rev-vdW-DF2 run on the reaction cyclo[CCH2CH2CHCHCH2CH2CH]* → cyclo[CCCH2CH2CHCHCH2CH2]* + H* on Ir(100) (remark: not checked against measurements) finished: reaction energy at infinite separation of the adsorbed species = -0.80 eV
r2SCAN+rVV10 run on α-cristobalite SiO2(101) with a single-silanol density of 4.9 nm⁻², band of the Si-O stretch of O bonded to Hf and Si (mixed with the Hf-O stretch of O bonded to Hf and Si; one mode per cell) at the reacting site before the step Hf-O-H* + ZnEt2 → Hf-O-ZnEt* + C2H6 (earlier: HfCl4 binds at O-H and loses Cl as HCl, then H2O replaces the grafted group's Cl with OH, releasing HCl (three times)), supercell cross-section 1.6 nm² finished: average length of the stretching bonds = 1.608 Å, longitudinal interatomic force constant (Cartesian IFC) of the bond = 26.6 eV/Å², band composition (share of the assigned motion) = 49 %
r²SCAN run on diplatinum silicide in No. 139, (110) cleavage, cleaved with a step, in-plane cell dimensions 5.58 × 5.96 Å (remark: not checked against measurements) finished: work of cleavage into two relaxed surfaces with the energetically most favourable structure found at the r2SCAN level = 3.47 J/m^2
ωB97M-V//ωB97X-D3(BJ) run on gas-phase reaction of Ru(cod)(CO)2 with CH4 to give RuH(CH3)(cod)(CO)2, cod: 1,5-cyclooctadiene (remark: this method missed its lab check on transition metals' reaction enthalpies) finished: ΔHr(T = 298 K) = -14.4 kJ mol⁻¹, free enthalpy of reaction ΔrG at 100 °C and 1 bar = 42.1 kJ mol⁻¹, free enthalpy of reaction ΔrG at 200 °C and 1 bar = 57.3 kJ mol⁻¹, free enthalpy of reaction ΔrG at 300 °C and 1 bar = 72.3 kJ mol⁻¹, free enthalpy of reaction ΔrG at 400 °C and 1 bar = 87.1 kJ mol⁻¹
ωB97X-D3(BJ) run on transition state of the gas-phase protolysis Pt(CH3)3Cp + CH3SH → Pt(CH3S)(CH3)2Cp + CH4, singlet-state reaction finished: imaginary frequency ν‡ (absolute value) = 1221 cm^-1, length of the additional Pt-H bond between the two reactants = 1.87 Å, order of the additional platinum-hydrogen bond between the two reacting species from Mayer analysis = 0.14, sum of Hirshfeld charges on the atoms of the first reactant = 0.08 e
HSE06 run on wurtzite AlN in P63mc, B on Al's site next to Hf on Al's site, charge 0, spin 1/2, about C1 symmetry, nucleus: Al with 4 N at 1.88 to 1.95 Å, 2.87 Å from the atom with the most spin (remark: the isotropic part lacks core polarization) finished: ²⁷Al Fermi contact coupling A_iso = 4.13 MHz, axial part b of the aluminum-27 hyperfine interaction (A∥ = A_iso + 2b) = 5.43 MHz
PBEsol on HSE06 geometries run on gallium(III) phosphide, Zr dopant on a Ga site, charge -1, spin 1, about Td symmetry, nucleus: Ga with 4 P at 2.33 to 2.37 Å, 3.91 Å from the atom with the most spin, mean of 12 alike (remark: a mean over unlike nuclei or directions) finished: net unpaired spin inside the atomic Voronoi polyhedron = 0.023 electrons
HISS run on interstitial H near the interface of SiO2 on relaxed Si0.25Ge0.75(001), amorphous SiO2 layer, 1.5 Å away from interface 2, bonded to 1 oxygen when the charge is +1 and to 1 silicon when it is -1 (remark: one site in one model; the H stays a proton, with its electrons on the stack's own atoms; the same calculation in HSE06 missed its lab check) finished: energy of the +1/0 transition level relative to the valence-band edge of Si0.25Ge0.75 = 0.50 eV
ωB97M-V/SMD//B3LYP-D4 run on the aqueous cleavage of the In-P bond of InCl2(H2O)-PH2 (a cluster model of InP) by HF, 3 further explicit waters, etchant at 1 mol/L, a path on which the metal first binds the new group (remark: this method missed its lab check; the metal has fewer neighbors than in many solids, so may react far more easily than its film; the metal may hold too few waters; ωB97M-V's barriers on metals are below measured ones) finished: ΔG‡ component at 25 °C from the electronic energy in vacuum = 1.1 kJ mol⁻¹, implicit solvation contribution to the free energy barrier at 25 °C = 3.4 kJ mol⁻¹, zero-point vibrational energy (ZPVE) contribution to the Gibbs energy of activation at 25 °C = 0.5 kJ mol⁻¹, thermal enthalpy part of the Gibbs energy barrier at 25 °C = -1.4 kJ mol⁻¹
HSE06 run on substrate-free 1L 1T-ZrSe2 containing an intralayer H interstitial (remark: the same atoms are lower as another defect; a carrier spreads over the cell; such sites, shapes and spins missed their lab check) finished: net spin polarization N_↑ − N_↓ in the 0 charge state = 1 μ_B, shortest H–Zr interatomic distance at charge 0 = 2.07 Å, Bader (QTAIM) charge of the H atom, q = 0 = -0.49 e
r2SCAN+rVV10 run on a-SiC:H (42 at.% H, Si40C44H60), reaction Si-C + CH3OH → Si-OCH3 + H-C of one molecule with one Si-C bond, for cleavage of one typical Si–C bond of length 1.89 Å, Si center bound to 4 C, departing C bound to 2 H and 2 Si, angles at C of 105°, 107° and 115° to the bond (remark: barely checked against measurements; the glass is a bond-switching model; probably about 0.2 eV too low, to judge by coupled cluster on molecules; the highest of 2 saddles; a higher saddle may lie on the way) finished: ETS (vs. free gas + empty glass) = 3.28 eV, barrier to reaction from the molecule's energetically most favourable state beside the bond = 3.19 eV
HSE06 on r2SCAN geometries run on In-Ga-Zn oxide (amorphous, 2:1:2 metal atomic ratio), O atom (bonded to 1 In and 3 Zn; 3.05 Å from the defect) at interstitial H (charge +1; as a hydroxyl; nearest metals Zn at 2.3 Å, Ga at 2.5 Å, Zn at 2.5 Å, In at 2.7 Å and Ga at 2.9 Å) (remark: such values missed their lab check; a learned potential made the glass) finished: ¹⁷O quadrupolar coupling constant C_Q = 2.98 MHz
ωB97M-V/SMD//B3LYP-D4 run on Sn–O bond cleavage in Sn(OH)F2-OSn(OH)3 (a cluster model of SnO2) by HF together with H3O⁺ in aqueous solution, with 3 extra waters treated explicitly, 1 mol L⁻¹ preassembled etchant, metal first coordinates the incoming group (remark: this method missed its lab check; the change with temperature is unreliable; the metal has fewer neighbors than in many solids, so may react far more easily than its film; the metal may hold too few waters; ωB97M-V's barriers on metals are below measured ones; forms with a further bridge, which can be much lower, were left out) finished: free energy of activation ΔG_act (80 °C, max. rise from reactants or any prior minimum) = 67.0 kJ mol⁻¹, decadic logarithm of the Eyring–Polanyi rate per bond in s⁻¹ at 80 °C with the pre-formed etchant complex at 1 mol dm⁻³ = 3.0
r²SCAN run on amorphous InGaZnO4 quenched at 270 K/ps, Zn atom (bonded to 3 O; 3.97 Å from the defect) at an O vacancy with one H 4.0 Å away (charge +1; as H on metal; the missing O was bonded to 1 In and 2 Zn; the metals nearest to the vacant site are Zn at 1.8 Å, In at 2.2 Å, Zn at 2.3 Å, In at 2.8 Å and Ga at 3.1 Å) (remark: not checked against measurements; a learned potential made the glass; includes a lasting rearrangement of the glass; without the cell's charged background, about 0.2 eV higher per unit of positive charge; with the core hole its sign may differ) finished: Zn 1s binding energy shift in the initial-state approximation, relative to the Zn mean in the pristine film = 0.63 eV, change in the atom's initial-state Zn 1s binding energy on introducing the defect = -0.18 eV
rev-vdW-DF2 run on Si3H8 adsorbed on (112)-oriented, Si-terminated tetragonal MoSi2 after prior adsorption of 5.6 I atoms/nm², cell cross-section 1.24 nm^2 (remark: this method missed its lab check on clean surfaces; the surface itself rearranges; the search may have missed a lower arrangement of the layer) finished: adsorption energy E_ads (negative = bound) = -0.43 eV, ΔΔE_ads vs. clean surface (positive = weaker binding) = 0.11 eV
HSE06 on r2SCAN geometries run on In-Ga-Zn oxide (amorphous, 2:3:1 metal atomic ratio), O atom (bonded to 2 In and 1 Ga; 3.63 Å from the defect) at an O vacancy with one H 2.5 Å away (charge -1; as H on metal; the missing O was bonded to 2 In, 1 Ga and 1 Zn; the metals nearest to the vacant site are In at 1.6 Å, Ga at 1.7 Å, Zn at 2.3 Å, In at 2.6 Å and In at 3.5 Å) (remark: such values missed their lab check; a learned potential made the glass; metals trap two of the electrons, and in HSE06 such forms are almost never as stable as charge +1) finished: ¹⁷O quadrupolar coupling constant C_Q = 5.83 MHz